With r²SCAN+rVV10, we obtain for Sc-doped wurtzite AlN with Sc on 16.7% of cation sites ((0001) film at -2% biaxial strain, one quasi-random Al40Sc8N48 cell) (remark: this method missed its lab check) an electronic dielectric constant in the basal plane of 4.57 and an ε$_∞$,∥ of 4.79.
With transition-state theory on rev-vdW-DF2//r²SCAN+rVV10, we obtain for the reaction GeH4 → GeH3* + H* on H-terminated Ge(100)-(2×1), one H per surface dimer atom (1.28 nm² cell, gas at 10 Pa) (remark: this method missed its lab check on sticking probabilities; with estimated vibrations) a common logarithm of the forward reaction rate coefficient (per second, from the adsorbed state) at 250 °C of -3.0.
With scalar-relativistic r²SCAN, we obtain for the silicon–potassium neutral-atom pair in isolation (lowest electronic state found, positive if the K end is positive) a dipole moment at R = 1.6 Å of 6.16 D, a dipole moment at R = 1.8 Å of 6.40 D, a dipole moment at R = 2 Å of 6.64 D, a dipole moment at R = 2.2 Å of 6.35 D, a dipole moment at R = 2.4 Å of 7.42 D and a dipole moment at R = 2.6 Å of 8.21 D.
Calculations on a polar o-phase (Pca21) HfO$_2$ (011) film with 8 layers of metal ions and vacuum on both sides (polar axis c, 1×2 cell, with 3 × (F⁻ added on the positive face and O replaced by F on the negative face) per 74 Å² cell) with r²SCAN+rVV10 (remark: not checked against measurements; it may have no barrier to the lower form; only metastable) yield a bulk-normalized polar displacement at the slab center (component along the bulk polarization) of 139 %, a size of the in-plane polar shift between the cation and anion sublattices in the middle of the film of 0.266 Å and an out-of-plane cation displacement relative to the anions at the slab centre (towards the positive face) of 0.299 Å.
With LAK, we obtain for KNb4O5F (P4/mmm) (r2SCAN structure) a ρ₀λ product along a (constant mean free path approximation) of 27.4 ×10⁻¹⁶ Ω m², a resistivity–mean free path product for transport along c, constant-λ approximation of 232 ×10⁻¹⁶ Ω m² and a ρ$_{0λ}$ from the directionally averaged conductivity in the constant-mean-free-path approximation of 38.7 ×10⁻¹⁶ Ω m².
Calculations on the gas-phase dissociative electron attachment e⁻ + RhCp(CO)(NMe3) → Rh(CO)(NMe3) + Cp⁻ with r²SCAN-D4//ωB97X-D3(BJ) (remark: not checked against measurements) yield a thermodynamic threshold energy at 0 K of 1.32 eV.
Calculations on the band of the O-H stretch of OH bonded to Hf and Si (one mode per cell) at the reacting site before the step Hf-O-H* + ZrCl4 → Hf-O-ZrCl3* + HCl (earlier: HfCl4 binds at O-H and loses Cl as HCl, then H2O replaces the grafted group's Cl with OH, releasing HCl (three times)) on α-cristobalite SiO2(101) with 4.9 single silanols per nm² (1.6 nm² cell) with r²SCAN+rVV10 (remark: such values missed their lab check in r2SCAN+rVV10) yield a harmonic frequency of 3693 cm-1, an anharmonic frequency (Morse estimate) of 3501 cm-1 and a ν̃_harm with H replaced by ²H of 2688 cm-1.
Calculations on an O atom (bonded to 1 In and 2 Ga at 1.85 to 2.24 Å) in a-InGaZnO$_4$ cooled at a rate of 270 × 10¹² K/s (defect-free, quenched sample 8) with r²SCAN with semicore states (remark: such values missed their lab check; a learned potential made the glass) yield a C_Q (e²qQ/h) of ¹⁷O of 5.33 MHz.
With CCSD(T) with measured sublimation enthalpies and rev-vdW-DF2's formation energy of the solid, we obtain for the reaction Ti(N(CH3)2)3Cp(g) + 3 Al(CH3)3(g) → Al3Ti(s) + 3 CH3NCH2(g) + 7 C2H4(g) + 7/2 H2(g) a Δ$_r$H(298 K) of 8.09 eV.
With PBEsol on r²SCAN+rVV10 geometries, we obtain for rutile TiO$_2$ with 1 Ti replaced by Ga and 1 interstitial hydrogen in a supercell of 8 formula units (lowest arrangement found, stress-free, space group P1, the ideal rutile cell's axes a ≤ b) (remark: not checked against measurements) an avg. O Born effective charge (BEC, aa component) of -2.81 e, a mean Born charge of oxygen in the b direction of -2.87 e, an avg. O Born effective charge (BEC, cc component) of -3.35 e, an avg. H Born effective charge (BEC, aa component) of 0.76 e, a mean Born charge of hydrogen in the b direction of 0.58 e and an avg. H Born effective charge (BEC, cc component) of 0.44 e.
Calculations on a parallel bilayer of InSe with its upper layer shifted 5/12 of the cell's long diagonal from AbbA AbbA stacking (at -4% biaxial strain, sites lettered from the bottom, anions in capitals, AbbA BccB is at 1/3) with r²SCAN+rVV10 (remark: not checked against measurements) yield a sliding energy measured from the AbbA BccB registry of 8.18 meV per unit cell, a perpendicular distance between facing atomic planes of neighbouring layers of 3.263 Å and a ΔV (top vacuum − bottom vacuum) of -4.3 mV.
Calculations on *CH$_3$C → *CH$_3$ + *C on C49-TiSi$_2$(021) (Si-terminated, cell axes a < c < b) with harmonic transition-state theory on rev-vdW-DF2 (remark: this method missed its lab check on barriers) yield a base-10 logarithm of the forward reaction rate constant in s⁻¹ at 200 °C of -1.7, a base-10 logarithm of the forward reaction rate constant in s⁻¹ at 300 °C of 0.8, a base-10 logarithm of the forward reaction rate constant in s⁻¹ at 400 °C of 2.6 and a log10 of the reverse rate constant in s⁻¹ at 300 °C, per site at unit coverages of -2.6.